Computed values

GGA-PBE gives Pb substituting for In in InAlPSb (P3m1) (1 in 9) an energy of substitution of 1.13 eV.
SevenNet-l3i5+D3(BJ) (machine-learned potential) gives the point defect P_Te in trigonal Cd2SeTe (P3m1) (sublattice concentration 1/9) an energy of substitution of 0.99 eV.
GGA-PBEsol predicts that the point defect Sb_Sn (9-fold site) in tetragonal NaSn5 (P-42_1m) (sublattice concentration 1/20) (remark: doubtful) has an energy of substitution of 0.03 eV.
SevenNet-l3i5 (machine-learned potential) predicts that the point defect Sb_Sn in tetragonal Sr2TiSnO6 (I4/m) (sublattice concentration 1/4) has an energy of substitution of 1.37 eV.
GGA-PBEsol gives the point defect Ge_Ga in zinc-blende GaBi (sublattice concentration 1/16) an energy of substitution of 0.56 eV.
LDA gives the point defect H_O (next to 2 Ca and 2 Hf) in orthorhombic CaHf2O5 (Cmcm) (sublattice concentration 1/20) (remark: doubtful) an energy of substitution of 6.96 eV.
GGA-PBEsol gives the point defect Nb_V in rhombohedral Ta2V3Mn (R-3m) (sublattice concentration 1/12) an energy of substitution of 0.77 eV.
GGA-PBEsol gives the point defect Cu_Ir (site 2 of 2) in tetragonal VIr3 (I4/mmm) (sublattice concentration 1/24) (remark: doubtful) an energy of substitution of 0.70 eV.
PET-OMat-S (machine-learned potential) gives the point defect Al_Co (6-fold site) in tetragonal Co3S4 (I4_1/amd) (sublattice concentration 1/12) (remark: doubtful: the cells may differ in a second way, such as a distortion that only some of them made, so their differences needn't come from the stated change) an energy of substitution of -0.77 eV.
LDA gives B on the Zn site in CdSe₂Zn (P4̄m2) (1 out of 8) (remark: doubtful: it includes the strain energy of another functional's geometry) an energy of substitution of 3.16 eV.
GGA-PBE gives the point defect Sn_Bi in trigonal InGa2As2Bi (P3m1) (sublattice concentration 1/4) (remark: doubtful) an energy of substitution of -0.13 eV.
GGA-PBEsol predicts that the point defect N_C in rhombohedral TiMoC2 (R-3m) (sublattice concentration 1/14) has an energy of substitution of -1.42 eV.